First-principles data

HfTa2C3 in Cmmm by LDA (remark: doubtful: it includes the strain energy of another functional's geometry) => configurational energy (I4/mmm ordering taken as zero) -4.697 meV per atom
Fe-Ni compound FeNi<sub>2</sub> in #63 by LDA (remark: doubtful: it includes the strain energy of another functional's geometry) => configurational energy (I4/mmm ordering taken as zero) -17.23 meV per atom
CoNi2Si6 in Cmmm by revPBE (remark: doubtful: it includes the strain energy of another functional's geometry) => configurational energy (I4/mmm ordering taken as zero) -2.286 meV per atom